DFT results

| compound | space group | method | remark | enthalpy of mixing ΔH_mix from the Immm end members Cu₈GaGe₂ and Cu₈GaSi₂ [meV per atom] |
|---|---|---|---|---|
| Cu₈GaSiGe | Imm2 | LDA | doubtful: it includes the strain energy of another functional's geometry | -0.223 |